Calculated properties

a-Ge34Si30Te36 (at.%) was studied in r2SCAN with HSE06's shift (remark: a learned potential made the glass), where its refractive index at 1550 nm equals 4.159.
a-N52Si48 (2.686 g/cm3) was studied in r2SCAN+rVV10 (remark: a learned potential made the glass), where its Young's modulus equals 209 GPa, its average bond distance equals 1.822 angstrom, its formation energy per atom equals -0.891 eV/atom and its pressure equals -6.9 GPa.
a-Ga30Si11Te59 (at.%) was studied in DFT-r2SCAN (remark: a learned potential made the glass), where its zero-frequency dielectric constant equals 12.9.
Within r2SCAN+rVV10, a-Hf0.7La0.23Y0.07O0.868N0.655 (remark: a learned potential made the glass) is found to have a volumetric mass density of 8.501 g/cm³, a Young's modulus of 122 GPa, a mean cationic coordination number ⟨CN⟩ of 5.87, an average bond distance of 2.241 angstrom and a formation energy per atom of -2.83 eV/atom.
Within DFT-r2SCAN, a-Ga2O3 (remark: a learned potential made the glass) is found to have a zero-frequency dielectric constant of 11.3.
Within r2SCAN+rVV10, a-La0.92Hf0.08O1.362N0.118 (remark: a learned potential made the glass) is found to have a volumetric mass density of 6.407 g/cm³, a Young's modulus of 78.1 GPa, a mean cationic coordination number ⟨CN⟩ of 6.19, an average bond distance of 2.436 angstrom and a formation energy per atom of -3.45 eV/atom.
Within DFT-r2SCAN, a-Ge31Se69 (at.%) (remark: a learned potential made the glass) is found to have a zero-frequency dielectric constant of 8.20.
amorphous As15S85 was studied in DFT-r2SCAN (remark: a learned potential made the glass), where its zero-frequency dielectric constant equals 5.56.